Computed values

2H-aluminium nitride, Y_{Al}-Y_{Al} associate, charge -1, spin 1/2, about Cs symmetry, nucleus: Al with 4 N at 1.85 to 1.90 Å, 3.18 Å from the atom with the most spin, mean of 2 alike by r²SCAN on HSE06 geometries (remark: rough, as it's sensitive to the k-mesh; the isotropic part lacks core polarization) → isotropic hyperfine parameter a for ²⁷Al 21.6 MHz, ²⁷Al anisotropic hyperfine constant b (A∥ = a + 2b) 0.67 MHz
alpha-aluminum(III) oxide, Hf_{Al}-Ge_{Al} associate, charge +1, spin 1/2, about C3 symmetry, nucleus: Al with 6 O at 1.83 to 2.05 Å, 2.92 Å from the atom with the most spin, mean of 3 alike by r²SCAN on HSE06 geometries (remark: this charge is never the stable one; the isotropic part lacks core polarization) → isotropic hyperfine parameter a for ²⁷Al -4.21 MHz, ²⁷Al anisotropic hyperfine constant b (A∥ = a + 2b) 0.48 MHz